Crystal & Symmetry & System & expt. & Method & Onset of strong absorption (10 per μm) [eV] & Reflectance at 589 nm [%] & Refractive index at 589 nm & Extinction coefficient at 589 nm & Refractive index at 193 nm & Extinction coefficient at 193 nm \\
\hline
SiSSe & No. 14 & -1% uniaxial deformation along [001] & - & HSE06+D3 & 4.402 & 14.84 & 2.253 & 0.000 & 2.916 & 1.099 \\
antifluorite magnesium germanide & - & +2% uniaxial deformation along [001] & unstrained Mg2Ge (Fm-3m): refractive index 3.9 (at 550 nm, approximate value) & SCAN & 2.033 & 48.58 & 5.499 & 0.733 & 0.544 & 2.201 \\